Formula; Space group; Method; Remark; net magnetization [Bohr magnetons per atom]
Ta5B3; I4/mmm, No. 139; DFT (r2SCAN); -; 0.00
HfMn4P2; P4_2/mnm, No. 136; DFT (r2SCAN); -; 0.00
Co2Ga3; I4/mmm, No. 139; DFT (LDA); the magnetic order is undecided; 0.23
TaMn4Al4Si6; I4/mmm, No. 139; DFT (r2SCAN); -; 0.00
FeAuSi2; C222_1, No. 20; DFT (r2SCAN); -; 0.00
Ta3SiBi2; Cmce, No. 64; r2SCAN+rVV10; -; 0.00
AgMg2NiFe2O4(BO3)2; Pbam, No. 55; r2SCAN+U; -; 0.00
Zr(CO3)2; P4_2/nmc, No. 137; r2SCAN+rVV10; -; 0.00
LuMgFe8B2; P6/mmm, No. 191; DFT (r2SCAN); -; 1.49
Hf4Ta5W10; R3m, No. 160; DFT (r2SCAN); -; 0.00
ZrSn2O4; I4/mmm, No. 139; r2SCAN+rVV10; -; 0.00
HoOCl; P4/ncc, No. 130; r2SCAN+rVV10; 4f moments left out; 0.00
TaV2In; Cmmm, No. 65; DFT (r2SCAN); -; 0.00
Ni3GaP3; P6_3/mmc, No. 194; r2SCAN+rVV10; -; 0.00
GaNbO2; P-6m2; DFT (r2SCAN); -; 0.00
FePO4; C2, No. 5; r2SCAN+U; -; 0.00